Task: estimate the PBE result for wurtzite InSb ((11-20) in-plane biaxial strain of +3.6%, no out-of-plane cell relaxation).
Answer: energy relative to the unstrained cell 21.50 meV/atom and mean in-plane stress, positive in tension 2.751 GPa

Task: estimate the HSE06 result for trigonal B3AlN2P2 in P3m1.
Answer: calculated smallest direct gap 1.680 eV

Task: estimate the PET-OMat-S (machine-learned potential) result for a 2D sheet of Sb2SeTe2 (biaxial in-plane strain ε = +1%).
Answer: energy relative to the unstrained cell 1.358 meV/atom and mean in-plane stress, positive in tension 0.676 N/m

Q: What does LDA give for TcNBr in P-6m2?
A: The volume is 13.4 Å³/atom.

Task: estimate the PBE result for tetragonal V2PrLaO6 in P4/mmm.
Answer: formation energy -2.84 eV/atom

Q: What does PBE give for Cu2O in Pn-3m?
A: The mean electron effective mass is 0.93 m_e.
Experiment gives Cu2O (Pn-3m) an electron mass of 0.99 m_e (cuprite, polaron mass, uncorrected).

Q: What does PBEsol give for rhombohedral Zr2Hf2C3N in R-3m (-1.2% equibiaxial strain in (0001))?
A: The volume is 12.1 Å³/atom.

Task: estimate the r2SCAN+D3(BJ) result for monoclinic ordered In0.25Ga0.75Se in Cm (-0.8% equibiaxial strain in (100)).
Answer: hole mass (harmonic mean over directions) 0.303 m_e, energy relative to the unstrained cell 1.212 meV/atom and mean in-plane stress, positive in tension -0.904 GPa